First-principles data

ωB97M-V//ωB97X-D3(BJ) run on gaseous HfCl3(OCH2CF3), name: trichloro(2,2,2-trifluoroethoxo)hafnium finished: energy change of the cation on relaxation from the neutral geometry (with rearrangement) = -1.02 eV, E(anion, optimized) − E(anion, neutral geometry) = -0.94 eV
ωB97M(2)//PBE0-D3(BJ) run on gas-phase reaction Zr(vinyl)(NMe2)3 → ZrH(NMe2)3 + C2H2 (remark: not checked against measurements) finished: single-step enthalpy barrier at 298 K = 184.9 kJ mol⁻¹
harmonic transition-state theory on optB88-vdW//rev-vdW-DF2 run on the reaction (Cp)* → CHCHCHCHCH* on Si-terminated C49-TiSi2(021) (axes a < c < b) (remark: the same calculation in rev-vdW-DF2 missed its lab check on barriers) finished: log₁₀ of the forward rate constant k_f (s⁻¹) at 200 °C = 3.1, log₁₀ of the forward rate constant k_f (s⁻¹) at 300 °C = 4.7, log₁₀ of the forward rate constant k_f (s⁻¹) at 400 °C = 5.9, log10(k_−1/s⁻¹), reverse step, T = 300 °C = 4.4
HSE06 on r²SCAN+rVV10 geometries run on polar orthorhombic (Pca21) Hf0.5Zr0.5O2 with Ce on 25% of the cation sites, stress-free, one quasi-random Hf12Zr12Ce8O64 cell, uniform polarization reversal with oxygen crossing the cation planes, through Pbcm (remark: not checked against measurements) finished: polarization switching barrier = 169.3 meV per formula unit
r²SCAN run on CoSi (space group P213), Ge on Co's site finished: relaxation volume in a 216-site supercell = 8.2 Å³, minimum interatomic distance between the defect atom and Si = 2.48 Å, off-center displacement of the Ge defect atom = 0.08 Å, Bader charge on the Ge point-defect atom = 0.02 e
PBEsol run on (0001)-twin boundary in WC-prototype TaN (remark: not checked against measurements) finished: grain boundary energy per unit area = 0.285 J/m2
r²SCAN with HSE06 band edges run on B₄C (space group Cm), substitutional Cl impurity at the C site, Wyckoff site 2a, coordination number 4 with B ligands, mean distance 1.56 Å, optimal growth conditions for this dopant, elemental-referenced chemical potentials -1.49 eV (Cl) and -0.55 eV (C) (remark: not converged with the cell's size; not checked against measurements) finished: defect formation energy ΔH_D,q (q = +2, E_F = E_V) = 4.42 eV, defect formation energy ΔH_D,q (q = +1, E_F = E_V) = 5.70 eV, defect formation energy ΔH_D,q (q = 0, E_F = E_V) = 7.90 eV, defect formation energy ΔH_D,q (q = -1, E_F = E_V) = 11.12 eV, defect formation energy ΔH_D,q (q = -2, E_F = E_V) = 14.18 eV, formation energy with the Fermi level at midgap = 7.60 eV
RPBE on rescaled rev-vdW-DF2 geometries run on C-doped Rh(110) (one substitutional dopant, site 4.0 Å below the surface), C does not stay on-site when relaxed (remark: the same calculation in rev-vdW-DF2 missed its lab check on pure metals) finished: substitutional defect formation energy (μ_C from gaseous CH₄ minus 2 H₂, μ_Rh from bulk solid Rh) = 3.48 eV, seg. energy (ref. like site at depth 5.2 Å, negative favors this site) = 0.06 eV
HSE06 (relaxed in HSE06) run on interstitial H in a non-crystalline In-Ga-Zn mixed oxide (In:Ga:Zn = 1:2:1 by moles of metal), simulation cell of 171 atoms, sample ID 4 (remark: a learned potential made the glass; the activation energy is too high, to judge by measurements) finished: long-range migration barrier from the lowest-energy site, charge state +1 = 1.49 eV
ωB97M-V//ωB97X-D3(BJ) run on gas-phase dissociation Hf(iPr)(OMe)3⁺ → Hf(iPr)(OMe)2⁺ (rearranged) + OCH3 (remark: not checked against measurements) finished: dissociation energy D_0 = 3.56 eV
HSE06 run on 4H-CSi, complex of a H interstitial defect and a substitutional P impurity at the Si site, 4H polytype, charge +1, spin 1/2, on the hexagonal site of Si, about C3v symmetry, nucleus: H with 1 C at 1.09 Å and 1 P at 1.75 Å, part of the defect, 1.75 Å from the atom with the most spin (remark: this charge is never the stable one) finished: ¹H isotropic hyperfine coupling constant = -12.8 MHz, electron–nuclear dipolar coupling A_dip of ¹H (A∥ = A_iso + 2A_dip) = 13.9 MHz, Voronoi atomic spin population ρ = 0.040 electrons, s contribution to the site's PAW-sphere spin magnetisation = -0.003 electrons, spin-up minus spin-down p occupation in the atom's PAW sphere = 0.008 electrons
r²SCAN-D4//ωB97X-D3(BJ) run on gaseous Co(EtCp)H, name: (ethylcyclopentadienyl)hydridocobalt (remark: not checked against measurements) finished: IE_v = 7.82 eV, adiabatic ionization energy (AIE) including structural rearrangement of the cation = 7.30 eV, EA (vertical) = 1.01 eV, EA_adiab = 1.16 eV, anion vertical electron detachment energy (VEDE) = 1.26 eV
r²SCAN+rVV10 run on otherwise clean Si(001)-2×1, with its top layer of Ge, reaction CH(CH3)2* → H* + C3H6(g) (β-hydride elimination; the group's β H atom goes to a surface Ge atom that is two bonds from its site) at the two atoms of one dimer (Ge-CH(CH3)2 and Ge-H), 2.36 nm² supercell finished: zero-point correction to the activation barrier = -0.18 eV
HSE06 on r²SCAN geometries run on a-InGaZnO₄ cooled at a rate of 3 × 10¹² K/s, O atom (bonded to 2 In, 1 Ga and 1 Zn; 2.73 Å from the defect) at an O vacancy holding two H (charge 0; as two H on metals; the missing O was bonded to 2 In and 1 Ga; nearest metals Ga at 1.9 Å, In at 2.0 Å, In at 2.5 Å, Zn at 3.1 Å and Ga at 3.4 Å) (remark: such values missed their lab check; a learned potential made the glass) finished: C_Q(¹⁷O) = 3.14 MHz
r²SCAN molecular dynamics run on initially bare TiN(100), then modified (N replaced by 3 Cl: 1.4 per nm²), recoil ejection of Cl from the surface, momentum imparted along the outward normal to Cl lying 0.95 Å below the uppermost atom and held to the surface by 4 Cl-Ti bonds, 0.71 nm² surface cell at 0 K (remark: not checked against measurements; the fragment may still share charge with the slab where its flight was stopped) finished: estimated outward kinetic energy of the ejected Cl atom after a recoil of 4.784 eV = 0.07 eV
HSE06 on r²SCAN geometries run on amorphous phase of In-Ga-Zn-O with 2:2:1 cation stoichiometry, O atom (bonded to 1 In, 1 Ga and 1 Zn; 2.89 Å from the defect) at interstitial H (charge +1; as a hydroxyl; nearest metals Ga at 2.4 Å, In at 2.5 Å, Ga at 2.7 Å, Ga at 2.8 Å and In at 3.2 Å) (remark: such values missed their lab check; a learned potential made the glass; the sign means little, as η is near 1) finished: C_Q(¹⁷O) = 4.83 MHz
ωB97M-V/SMD//B3LYP-D4 run on intermediate in the aqueous oxidation of the Si-Si bond of Si(OH)3-SiH3 (a cluster model of silicon) by H2O2 with F⁻, 3 further explicit waters, etchant at 1 mol/L, its parts already together, multistep oxidation; at this point: adduct finished: Wiberg index of the scissile Si–Si bond to the leaving group = 0.83, IAO charge on the central Si atom = 1.52 e, IAO charge q(Si) of the leaving atom = 0.26 e
scalar-relativistic LDA run on isolated system of one neutral cesium atom and one neutral lead atom, lowest-energy electronic solution found, head-on encounter, energy as E_CM (remark: not checked against measurements; lacks spin-orbit coupling, which matters here) finished: classical turning point at 1 eV = 2.440 Å, classical turning point at 3 eV = 2.252 Å, classical turning point at 10 eV = 1.969 Å, classical turning point at 30 eV = 1.669 Å, classical turning point at 100 eV = 1.335 Å
PBEsol + Boltzmann transport with a constant mean free path run on SrSnP (space group P4/nmm), r2SCAN structure (remark: the same calculation in r2SCAN missed its lab check; without dispersion, so weakly bound layers or chains may lie too far apart; so anisotropic that a polycrystal's value can lie far from the mean) finished: Hall carrier density at 295 K from the absolute value of the average Hall coefficient = 2.33 ×10²² cm⁻³, Hall mobility per nanometre of carrier mean free path (T = 295 K) = 1.01 cm2/V·s
r²SCAN+rVV10 run on B on Sn's site in free-standing monolayer 1T-SnS2 (remark: the same atoms are lower as another defect; such values missed their lab check) finished: (+2/+1) CTL above the VBM = -0.15 eV, (+2/+1) CTL below the CBM = 2.10 eV, vacuum-referenced (+2/+1) charge transition level = -7.26 eV
HSE06 on r²SCAN+rVV10 geometries run on Sc in place of Al at the 180° domain wall on (10-10) in wurtzite AlN, the zigzag inversion boundary IDB*, at -2% biaxial strain across the polar axis, charge 0, one defect per 92 Å² of wall (remark: not checked against measurements) finished: E_bind (defect–wall, positive when attractive) = 0.019 eV, magnitude of the defect energy difference between the two domains = 0.000 eV
harmonic transition-state theory on rev-vdW-DF2 run on CH₂C(O)CHNCHO* → OCHNCHCO* + CH₂* on Cu(111) (remark: this method missed its lab check on barriers) finished: log₁₀ of the forward rate constant k_f (s⁻¹) at 200 °C = -0.5, log₁₀ of the forward rate constant k_f (s⁻¹) at 300 °C = 2.0, log₁₀ of the forward rate constant k_f (s⁻¹) at 400 °C = 3.7, log10 k_b (s⁻¹ per site, unit coverages) at 300 °C = 12.1
RPBE on r²SCAN geometries run on substitutional copper on an zirconium site in a-ZrB₂, mean value over the sites sampled (remark: not checked against measurements; a learned potential made the glass; some hops differ from the host atom's; sites were chosen for an easy hop of the host's atom) finished: attractive interaction energy with a neighbouring Zr vacancy (negative if repulsive) = 0.20 eV
CCSD(T)//ωB97X-D3(BJ) run on the gas-phase ion-pair formation e⁻ + CHF3 → CHF2⁺ + F⁻ + e⁻ (remark: not checked against measurements) finished: thermochemical reaction threshold ΔE(0 K) = 10.76 eV